Calculated properties

Cd3SeTe2 (space group P63mc), neutral Cd vacancy (next to 4 Te), 36-atom cell
functional: PBE
average outward relaxation of the first-neighbor shell around the defect: -0.278 angstrom
maximum host-atom displacement: 0.289 angstrom

anti-CdI2-type Ag<sub>2</sub>F, neutral V<sub>Ag</sub> center, calculated in a cell of 27 atoms
functional: r2SCAN
average outward relaxation of the first-neighbor shell around the defect: 0.059 angstrom
maximum host-atom displacement: 0.075 angstrom

α-Sr<sub>3</sub>P<sub>2</sub>O<sub>8</sub> (space group No. 166), neutral V<sub>Sr</sub> center (6-fold site), calculated in a cell of 52 atoms
functional: r2SCAN
average outward relaxation of the first-neighbor shell around the defect: 0.063 angstrom
maximum host-atom displacement: 0.117 angstrom

ordered HgS<sub>0.5</sub>Se<sub>0.5</sub> (space group No. 115), neutral V<sub>Hg</sub> center, calculated in a cell of 32 atoms
functional: r2SCAN
average outward relaxation of the first-neighbor shell around the defect: -0.215 angstrom
maximum host-atom displacement: 0.301 angstrom

Ca<sub>3</sub>Ag<sub>3</sub>AsP<sub>2</sub> (space group No. 143), neutral V<sub>P</sub> center (next to 3 Ag and 6 Ca), calculated in a cell of 27 atoms
functional: r2SCAN
average outward relaxation of the first-neighbor shell around the defect: 0.007 angstrom
maximum host-atom displacement: 0.050 angstrom

ordered TaWSe<sub>2.5</sub>Te<sub>1.5</sub> (space group No. 156), neutral Te<sub>W</sub> center (next to 6 Se), calculated in a cell of 36 atoms
functional: PBE+D3(BJ)
average outward relaxation of the first-neighbor shell around the defect: 0.216 angstrom
maximum host-atom displacement: 0.290 angstrom

ordered MoS<sub>0.5</sub>Se<sub>0.5</sub>Te (space group No. 156), neutral S<sub>Se</sub> center, calculated in a cell of 24 atoms
functional: rev-vdW-DF2
average outward relaxation of the first-neighbor shell around the defect: -0.030 angstrom
maximum host-atom displacement: 0.031 angstrom

In<sub>2</sub>AlN<sub>3</sub> (space group No. 156), neutral V<sub>N</sub> center (site 2 of 6), calculated in a cell of 48 atoms
functional: PBE
average outward relaxation of the first-neighbor shell around the defect: 0.068 angstrom
maximum host-atom displacement: 0.294 angstrom

ZrSnTe (space group No. 129), neutral V<sub>Sn</sub> center, calculated in a cell of 24 atoms
functional: PBE
average outward relaxation of the first-neighbor shell around the defect: -0.073 angstrom
maximum host-atom displacement: 0.204 angstrom

NaBiH<sub>6</sub> (space group No. 148), neutral Bi<sub>Na</sub> center, (0001)-oriented, in-plane biaxial strain of -1.5%, supercell size 32 atoms
functional: PBE
average outward relaxation of the first-neighbor shell around the defect: -0.201 angstrom
maximum host-atom displacement: 0.246 angstrom

ordered Mg<sub>0.75</sub>Zn<sub>0.25</sub>O (space group No. 166), neutral Zn<sub>Mg</sub> center (site 2 of 2), calculated in a cell of 32 atoms
functional: PBEsol
average outward relaxation of the first-neighbor shell around the defect: 0.026 angstrom
maximum host-atom displacement: 0.026 angstrom

InGa<sub>2</sub>As<sub>3</sub> (space group No. 6), neutral Ga<sub>As</sub> center (site 3 of 6), calculated in a cell of 24 atoms
functional: r2SCAN
average outward relaxation of the first-neighbor shell around the defect: -0.004 angstrom
maximum host-atom displacement: 0.077 angstrom

YSc<sub>6</sub>InN<sub>8</sub> (space group No. 65), neutral V<sub>N</sub> center (next to 1 In, 4 Sc and 1 Y), calculated in a cell of 32 atoms
functional: PBE
average outward relaxation of the first-neighbor shell around the defect: 0.050 angstrom
maximum host-atom displacement: 0.225 angstrom

Sr3Zr3Mg2 (space group P-4m2), neutral Mg vacancy (8-fold site), 32-atom cell
functional: PBE
average outward relaxation of the first-neighbor shell around the defect: -0.129 angstrom
maximum host-atom displacement: 0.776 angstrom

RhPtCo3Al10 (space group Pm), neutral Al vacancy (site 6 of 10), 30-atom cell
functional: PBEsol
average outward relaxation of the first-neighbor shell around the defect: -0.071 angstrom
maximum host-atom displacement: 0.354 angstrom

In<sub>2</sub>GaP<sub>3</sub> (space group No. 156), neutral Ga<sub>In</sub> center (site 1 of 4), calculated in a cell of 36 atoms
functional: r2SCAN
average outward relaxation of the first-neighbor shell around the defect: -0.141 angstrom
maximum host-atom displacement: 0.172 angstrom

BaAl<sub>4</sub> (space group No. 139), neutral V<sub>Ba</sub> center, calculated in a cell of 25 atoms
functional: PBEsol
average outward relaxation of the first-neighbor shell around the defect: -0.025 angstrom
maximum host-atom displacement: 0.058 angstrom

Ge2Si (space group P3m1), neutral Si vacancy (next to 4 Ge), 36-atom cell
functional: PBE
average outward relaxation of the first-neighbor shell around the defect: -0.307 angstrom
maximum host-atom displacement: 0.485 angstrom

ordered GaP<sub>0.5</sub>As<sub>0.5</sub> (space group No. 8), neutral V<sub>As</sub> center (site 1 of 2), calculated in a cell of 32 atoms
functional: r2SCAN
average outward relaxation of the first-neighbor shell around the defect: -0.187 angstrom
maximum host-atom displacement: 0.568 angstrom

ThGa (space group No. 62), neutral V<sub>Th</sub> center (site 2 of 2), calculated in a cell of 32 atoms
functional: r2SCAN
average outward relaxation of the first-neighbor shell around the defect: -0.012 angstrom
maximum host-atom displacement: 0.057 angstrom

niningerite (MgS), neutral V<sub>Mg</sub> center, calculated in a cell of 54 atoms
functional: r2SCAN
average outward relaxation of the first-neighbor shell around the defect: 0.070 angstrom
maximum host-atom displacement: 0.070 angstrom

ordered MoSe<sub>0.25</sub>Te<sub>1.75</sub> (space group No. 156), neutral V<sub>Te</sub> center (site 1 of 7), calculated in a cell of 36 atoms
functional: rev-vdW-DF2
average outward relaxation of the first-neighbor shell around the defect: 0.190 angstrom
maximum host-atom displacement: 0.295 angstrom

Ca<sub>3</sub>La<sub>3</sub>Pb<sub>2</sub> (space group No. 166), neutral V<sub>La</sub> center, calculated in a cell of 32 atoms
functional: r2SCAN
average outward relaxation of the first-neighbor shell around the defect: -0.166 angstrom
maximum host-atom displacement: 0.391 angstrom

ordered W<sub>0.75</sub>Mo<sub>0.25</sub>S<sub>2</sub> (space group No. 25), neutral V<sub>S</sub> center (site 3 of 4), calculated in a cell of 24 atoms
functional: r2SCAN+D3(BJ)
average outward relaxation of the first-neighbor shell around the defect: -0.043 angstrom
maximum host-atom displacement: 0.049 angstrom

CsMn<sub>2</sub>P<sub>2</sub> (space group No. 139), neutral V<sub>Mn</sub> center, calculated in a cell of 25 atoms
functional: PBEsol
average outward relaxation of the first-neighbor shell around the defect: -0.134 angstrom
maximum host-atom displacement: 0.189 angstrom

ordered Mg<sub>0.5</sub>Zn<sub>0.5</sub>O (space group No. 115), neutral V<sub>Zn</sub> center, calculated in a cell of 32 atoms
functional: PBE
average outward relaxation of the first-neighbor shell around the defect: 0.255 angstrom
maximum host-atom displacement: 0.257 angstrom

Hf2Ti2CN3 (space group R-3m), neutral N vacancy (next to 3 Hf and 3 Ti), 32-atom cell
functional: PBEsol
average outward relaxation of the first-neighbor shell around the defect: 0.047 angstrom
maximum host-atom displacement: 0.078 angstrom

Li<sub>2</sub>SiO<sub>3</sub> (space group No. 36), neutral Li<sub>Si</sub> center, calculated in a cell of 36 atoms
functional: r2SCAN
average outward relaxation of the first-neighbor shell around the defect: 0.143 angstrom
maximum host-atom displacement: 0.398 angstrom

ordered Ta<sub>1.5</sub>Nb<sub>1.5</sub>CN<sub>2</sub> (space group No. 8), neutral V<sub>Ta</sub> center (next to 1 C and 5 N), calculated in a cell of 36 atoms
functional: PBEsol
average outward relaxation of the first-neighbor shell around the defect: 0.096 angstrom
maximum host-atom displacement: 0.129 angstrom

RhPtO4 (space group Cmmm), neutral O vacancy (next to 2 Pt and 1 Rh), 24-atom cell
functional: PBEsol
average outward relaxation of the first-neighbor shell around the defect: -0.046 angstrom
maximum host-atom displacement: 0.076 angstrom

ordered Hf<sub>0.5</sub>Zr<sub>0.5</sub>O<sub>2</sub> (space group No. 115), neutral V<sub>Zr</sub> center, calculated in a cell of 24 atoms
functional: PBE
average outward relaxation of the first-neighbor shell around the defect: 0.105 angstrom
maximum host-atom displacement: 0.194 angstrom

AlB2-type NbB2 (space group P6/mmm), neutral B vacancy, 24-atom cell
functional: PBEsol
average outward relaxation of the first-neighbor shell around the defect: -0.008 angstrom
maximum host-atom displacement: 0.020 angstrom